HSE06 hybrid DFT run on Zn4SeS3 (space group P-43m), interstitial H, an ordered alloy finished: shortest H–S bond length, q = +1 = 1.32 Å